MgCoNi (space group Amm2) | r²SCAN | elongation of the equilibrium crystal shape 1.05 | degree of flatness of the equilibrium particle shape 1.02 | weighted surface energy of the Wulff shape 1.719 J/m² | E_form (5 nm NP) 0.105 eV per atom | Wulff crystal sphericity 0.96
Ni4Au2Si7 (space group C2/m) | r2SCAN+rVV10 | elongation of the equilibrium crystal shape 1.06 | degree of flatness of the equilibrium particle shape 1.021 | surface area fraction of the dominant form on the equilibrium crystal shape 11 % | weighted surface energy of the Wulff shape 1.75 J/m² | E_form (5 nm NP) -0.153 eV per atom | Wulff crystal sphericity 0.95
Fe₄YP₂ (space group P4₂/mnm) | r²SCAN | elongation of the equilibrium crystal shape 1 | degree of flatness of the equilibrium particle shape 1.05 | weighted surface energy of the Wulff shape 1.67 J/m² | E_form (5 nm NP) -0.464 eV per atom | Wulff crystal sphericity 0.95
HfY₄N₄ (space group I4/m) | r²SCAN | elongation of the equilibrium crystal shape 1 | degree of flatness of the equilibrium particle shape 1.17 | surface area fraction of the dominant form on the equilibrium crystal shape 51 % | weighted surface energy of the Wulff shape 1.26 J/m² | E_form (5 nm NP) -1.513 eV per atom | Wulff crystal sphericity 0.88
Li3Ga7 (space group R-3m) | r2SCAN+rVV10 | elongation of the equilibrium crystal shape 1 | degree of flatness of the equilibrium particle shape 1.266 | surface area fraction of the dominant form on the equilibrium crystal shape 49 % | weighted surface energy of the Wulff shape 0.56 J/m² | E_form (5 nm NP) -0.157 eV per atom | Wulff crystal sphericity 0.92
Ta₄CN (space group C2/m) | r²SCAN | elongation of the equilibrium crystal shape 1.12 | degree of flatness of the equilibrium particle shape 1.008 | weighted surface energy of the Wulff shape 2.43 J/m² | E_form (5 nm NP) -0.537 eV per atom | Wulff crystal sphericity 0.86
CuAlSnS4 (space group Imma) | r2SCAN+rVV10 | elongation of the equilibrium crystal shape 1.02 | degree of flatness of the equilibrium particle shape 1.09 | surface area fraction of the dominant form on the equilibrium crystal shape 26 % | weighted surface energy of the Wulff shape 0.70 J/m² | E_form (5 nm NP) -0.687 eV per atom | Wulff crystal sphericity 0.93
Y₇SbS₅ (space group Cmcm) | r2SCAN+rVV10 | elongation of the equilibrium crystal shape 1.12 | degree of flatness of the equilibrium particle shape 1.04 | surface area fraction of the dominant form on the equilibrium crystal shape 48 % | weighted surface energy of the Wulff shape 1.01 J/m² | E_form (5 nm NP) -1.811 eV per atom | Wulff crystal sphericity 0.89
Gd2BiO2 (space group I4/mmm) | r²SCAN | elongation of the equilibrium crystal shape 1 | degree of flatness of the equilibrium particle shape 1 | surface area fraction of the dominant form on the equilibrium crystal shape 50 % | weighted surface energy of the Wulff shape 0.833 J/m² | E_form (5 nm NP) -2.720 eV per atom | Wulff crystal sphericity 0.90
Co₂U₃Ge₇ (space group Cmmm) | r²SCAN | elongation of the equilibrium crystal shape 1.06 | degree of flatness of the equilibrium particle shape 1.085 | weighted surface energy of the Wulff shape 1.15 J/m² | E_form (5 nm NP) -0.225 eV per atom
Sc₆As₅Te (space group C2/m) | r²SCAN | elongation of the equilibrium crystal shape 1 | degree of flatness of the equilibrium particle shape 1.004 | surface area fraction of the dominant form on the equilibrium crystal shape 67 % | weighted surface energy of the Wulff shape 0.66 J/m² | E_form (5 nm NP) -1.441 eV per atom | Wulff crystal sphericity 0.81
dihafnium silicide (space group I4/mcm) | r2SCAN+rVV10 | elongation of the equilibrium crystal shape 1 | degree of flatness of the equilibrium particle shape 1.04 | weighted surface energy of the Wulff shape 2.55 J/m² | E_form (5 nm NP) -0.443 eV per atom | Wulff crystal sphericity 0.96 | A({001})/A_total from the Wulff construction 3.9 %
Ho₅S₇ (space group C2/m) | r²SCAN | elongation of the equilibrium crystal shape 1.02 | degree of flatness of the equilibrium particle shape 1.085 | surface area fraction of the dominant form on the equilibrium crystal shape 54 % | weighted surface energy of the Wulff shape 0.71 J/m² | E_form (5 nm NP) -2.261 eV per atom | Wulff crystal sphericity 0.87
Ba4Al3Si5 (space group P-6m2) | r2SCAN+rVV10 | elongation of the equilibrium crystal shape 1.04 | degree of flatness of the equilibrium particle shape 1 | weighted surface energy of the Wulff shape 0.80 J/m² | E_form (5 nm NP) -0.299 eV per atom | Wulff crystal sphericity 0.93
hafnium germanate (space group I4₁/a) | r²SCAN | elongation of the equilibrium crystal shape 1 | degree of flatness of the equilibrium particle shape 1.27 | surface area fraction of the dominant form on the equilibrium crystal shape 28 % | weighted surface energy of the Wulff shape 1.516 J/m² | E_form (5 nm NP) -2.712 eV per atom | Wulff crystal sphericity 0.94
BaMgSi (space group Pnma) | r2SCAN+rVV10 | elongation of the equilibrium crystal shape 1.3 | degree of flatness of the equilibrium particle shape 1.07 | surface area fraction of the dominant form on the equilibrium crystal shape 45 % | weighted surface energy of the Wulff shape 0.74 J/m² | E_form (5 nm NP) -0.277 eV per atom | Wulff crystal sphericity 0.925
Lu4GaS3 (space group I4/mmm) | r2SCAN+rVV10 | elongation of the equilibrium crystal shape 1.06 | degree of flatness of the equilibrium particle shape 1 | weighted surface energy of the Wulff shape 1.02 J/m² | E_form (5 nm NP) -1.628 eV per atom | Wulff crystal sphericity 0.82 | A({001})/A_total from the Wulff construction 27.7 %
Ga₂Si₂O₇ (space group P2₁/c) | r²SCAN | elongation of the equilibrium crystal shape 1.19 | degree of flatness of the equilibrium particle shape 1.287 | surface area fraction of the dominant form on the equilibrium crystal shape 38 % | weighted surface energy of the Wulff shape 0.99 J/m² | E_form (5 nm NP) -2.470 eV per atom | Wulff crystal sphericity 0.86
InSbTe₄ (space group C2/m) | r2SCAN+rVV10 | elongation of the equilibrium crystal shape 1.04 | degree of flatness of the equilibrium particle shape 1.47 | surface area fraction of the dominant form on the equilibrium crystal shape 27 % | weighted surface energy of the Wulff shape 0.26 J/m² | E_form (5 nm NP) -0.077 eV per atom | Wulff crystal sphericity 0.90
Mg₄Bi₂O₉ (space group P3̄c1) | r2SCAN+rVV10 | elongation of the equilibrium crystal shape 1 | degree of flatness of the equilibrium particle shape 1.02 | surface area fraction of the dominant form on the equilibrium crystal shape 48 % | weighted surface energy of the Wulff shape 1.52 J/m² | E_form (5 nm NP) -1.963 eV per atom | Wulff crystal sphericity 0.964
Ti₃CSb (space group Cmcm) | r²SCAN | elongation of the equilibrium crystal shape 1.25 | degree of flatness of the equilibrium particle shape 1.19 | surface area fraction of the dominant form on the equilibrium crystal shape 41 % | weighted surface energy of the Wulff shape 1.61 J/m² | E_form (5 nm NP) -0.573 eV per atom | Wulff crystal sphericity 0.91
Pt₅CaSi₁₂ (space group C2/m) | r²SCAN | elongation of the equilibrium crystal shape 1.04 | degree of flatness of the equilibrium particle shape 1.247 | surface area fraction of the dominant form on the equilibrium crystal shape 19 % | weighted surface energy of the Wulff shape 1.16 J/m² | E_form (5 nm NP) -0.324 eV per atom | Wulff crystal sphericity 0.94
TiTaN2 (space group P4/mmm) | r²SCAN | elongation of the equilibrium crystal shape 1.1 | degree of flatness of the equilibrium particle shape 1 | surface area fraction of the dominant form on the equilibrium crystal shape 69 % | weighted surface energy of the Wulff shape 1.39 J/m² | E_form (5 nm NP) -1.367 eV per atom | Wulff crystal sphericity 0.81
Ir₃Y₂Si₅ (space group Ibam) | r²SCAN | elongation of the equilibrium crystal shape 1.11 | degree of flatness of the equilibrium particle shape 1.03 | surface area fraction of the dominant form on the equilibrium crystal shape 25 % | weighted surface energy of the Wulff shape 1.634 J/m² | E_form (5 nm NP) -0.835 eV per atom | Wulff crystal sphericity 0.95
FeMn₂B₂ (space group P4/mbm) | r²SCAN | elongation of the equilibrium crystal shape 1 | degree of flatness of the equilibrium particle shape 1.023 | surface area fraction of the dominant form on the equilibrium crystal shape 36 % | weighted surface energy of the Wulff shape 2.76 J/m² | E_form (5 nm NP) -0.144 eV per atom | Wulff crystal sphericity 0.95
Mn4RhS8 (space group C2/m) | r²SCAN | elongation of the equilibrium crystal shape 1.37 | degree of flatness of the equilibrium particle shape 1.07 | surface area fraction of the dominant form on the equilibrium crystal shape 70 % | weighted surface energy of the Wulff shape 0.43 J/m² | E_form (5 nm NP) -0.728 eV per atom | Wulff crystal sphericity 0.82
Zr₄MgN₅ (space group I4/m) | r²SCAN | elongation of the equilibrium crystal shape 1.01 | degree of flatness of the equilibrium particle shape 1 | surface area fraction of the dominant form on the equilibrium crystal shape 67 % | weighted surface energy of the Wulff shape 1.55 J/m² | E_form (5 nm NP) -1.658 eV per atom | Wulff crystal sphericity 0.81
Ta₂Te (space group P4/nmm) | r2SCAN+D4 | elongation of the equilibrium crystal shape 1 | degree of flatness of the equilibrium particle shape 5.81 | surface area fraction of the dominant form on the equilibrium crystal shape 73 % | weighted surface energy of the Wulff shape 0.47 J/m² | E_form (5 nm NP) -0.126 eV per atom | Wulff crystal sphericity 0.58
GaMnGe (space group P4/nmm) | r²SCAN | elongation of the equilibrium crystal shape 1.13 | degree of flatness of the equilibrium particle shape 1 | surface area fraction of the dominant form on the equilibrium crystal shape 51 % | weighted surface energy of the Wulff shape 1.00 J/m² | E_form (5 nm NP) 0.011 eV per atom | Wulff crystal sphericity 0.95
perovskite gadolinium scandium oxide | r²SCAN | elongation of the equilibrium crystal shape 1.07 | degree of flatness of the equilibrium particle shape 1.03 | weighted surface energy of the Wulff shape 1.37 J/m² | E_form (5 nm NP) -3.659 eV per atom
Ti3Te4 (space group C2/m) | r2SCAN+rVV10 | elongation of the equilibrium crystal shape 1.03 | degree of flatness of the equilibrium particle shape 1.7 | surface area fraction of the dominant form on the equilibrium crystal shape 45 % | weighted surface energy of the Wulff shape 0.562 J/m² | E_form (5 nm NP) -0.751 eV per atom
Ag₅Mg (space group P6̄2m) | r²SCAN | elongation of the equilibrium crystal shape 1.01 | degree of flatness of the equilibrium particle shape 1 | surface area fraction of the dominant form on the equilibrium crystal shape 36 % | weighted surface energy of the Wulff shape 0.99 J/m² | E_form (5 nm NP) 0.054 eV per atom | Wulff crystal sphericity 0.96